Calculations on the (10-10) surface of wurtzite BP in P63mc (8.3 Å film) with r2SCAN (remark: doubtful: it includes the strain energy of another functional's geometry) yield a surface energy σ of 1.59 J/m2.

With PBE, we obtain for a (100) slab of alpha-cristobalite silica (12.7 Å thin film) a surface energy σ of 1.90 J/m2. Experiment gives SiO2 (amorphous) a mean surface energy of 0.259 J/m² (296 K, surface in air, HF solution calorimetry).